1. LaGeN2F (Cmcm): GW (G0W0 from r2SCAN) computed band-gap energy 2.87 eV
2. In4Co (I4/m), on the lattice of Mg4Co: r2SCAN meta-GGA (remark: without LO-TO splitting) highest phonon wavenumber at q = 0 (without LO–TO splitting) 207 cm-1